Computed values

- La2MnN4 in Pnma: hybrid DFT (HSE06) calculated bandgap energy 0.32 eV
- EuAg2GeSe4 in I222: hybrid DFT (HSE06) calculated bandgap energy 0.64 eV
- C5H5Cl2Ru in C2/c: hybrid DFT (HSE06) calculated bandgap energy 2.21 eV
- Cs4Au2HI in Cmcm: r2SCAN+rVV10 calculated bandgap energy 2.38 eV